## Cr3MnAs4 [P2/m]
r2SCAN meta-GGA results
Fermi-level DOS projected onto Cr 3d orbitals (per eV per Cr atom): 0.26
Fermi-level DOS projected onto Mn 3d orbitals (per eV per Mn atom): 0.18
Fermi-level DOS projected onto As 4s orbitals (per eV per As atom): 0.024
Fermi-level DOS projected onto As 4p orbitals (per eV per As atom): 0.20

## Sc2Rh2Zn [Immm]
r2SCAN meta-GGA results
Fermi-level DOS projected onto Sc 3d orbitals (per eV per Sc atom): 0.59
Fermi-level DOS projected onto Rh 4d orbitals (per eV per Rh atom): 0.28
Fermi-level DOS projected onto Zn 3d orbitals (per eV per Zn atom): 0.014

## MnTi3S6 [R-3]
r2SCAN meta-GGA results
Fermi-level DOS projected onto Mn 3d orbitals (per eV per Mn atom): 0.20
Fermi-level DOS projected onto Ti 3d orbitals (per eV per Ti atom): 1.19
Fermi-level DOS projected onto S 3p orbitals (per eV per S atom): 0.080

## Y6CO2N3 [C2/m]
r2SCAN meta-GGA results
Fermi-level DOS projected onto Y 4d orbitals (per eV per Y atom): 0.22
Fermi-level DOS projected onto C 2p orbitals (per eV per C atom): 0.072
Fermi-level DOS projected onto O 2p orbitals (per eV per O atom): 0.025
Fermi-level DOS projected onto N 2p orbitals (per eV per N atom): 0.036

## Pt7Ga [Fm-3m]
r2SCAN meta-GGA results
Fermi-level DOS projected onto Pt 5d orbitals (per eV per Pt atom): 1.32
Fermi-level DOS projected onto Ga 4s orbitals (per eV per Ga atom): 0.24
Fermi-level DOS projected onto Ga 4p orbitals (per eV per Ga atom): 0.077

## Li2Pt [P6/mmm]
r2SCAN meta-GGA results
Fermi-level DOS projected onto Pt 5d orbitals (per eV per Pt atom): 0.21

## Zr3PtAl3Ge2 [P-62m]
r2SCAN meta-GGA results
Fermi-level DOS projected onto Zr 4d orbitals (per eV per Zr atom): 1.29
Fermi-level DOS projected onto Pt 5d orbitals (per eV per Pt atom): 0.40
Fermi-level DOS projected onto Al 3p orbitals (per eV per Al atom): 0.21
Fermi-level DOS projected onto Ge 4s orbitals (per eV per Ge atom): 0.010
Fermi-level DOS projected onto Ge 4p orbitals (per eV per Ge atom): 0.13

## ZnGaAl3 [P2_1/m]
r2SCAN meta-GGA results
Fermi-level DOS projected onto Zn 3d orbitals (per eV per Zn atom): 0.015
Fermi-level DOS projected onto Ga 4s orbitals (per eV per Ga atom): 0.11
Fermi-level DOS projected onto Ga 4p orbitals (per eV per Ga atom): 0.31
Fermi-level DOS projected onto Al 3p orbitals (per eV per Al atom): 0.27

## Ca2Cu7Al [P-4m2]
r2SCAN meta-GGA results
Fermi-level DOS projected onto Ca 3d orbitals (per eV per Ca atom): 0.36
Fermi-level DOS projected onto Cu 3d orbitals (per eV per Cu atom): 0.10
Fermi-level DOS projected onto Al 3p orbitals (per eV per Al atom): 0.72

## MgPd3Au2 [Cmmm]
r2SCAN meta-GGA results
Fermi-level DOS projected onto Pd 4d orbitals (per eV per Pd atom): 0.34
Fermi-level DOS projected onto Au 5d orbitals (per eV per Au atom): 0.098

## Pu7O12 [R-3]
r²SCAN+U results
Fermi-level DOS projected onto Pu 6d orbitals (per eV per Pu atom): 0.030
Fermi-level DOS projected onto Pu 5f orbitals (per eV per Pu atom): 2.10
Fermi-level DOS projected onto O 2p orbitals (per eV per O atom): 0.055

## BaY(BO3)2 [R-3]
r2SCAN meta-GGA results
Fermi-level DOS projected onto Ba 5d orbitals (per eV per Ba atom): 0.084
Fermi-level DOS projected onto Y 4d orbitals (per eV per Y atom): 0.10
Fermi-level DOS projected onto B 2p orbitals (per eV per B atom): 0.004
Fermi-level DOS projected onto O 2p orbitals (per eV per O atom): 0.88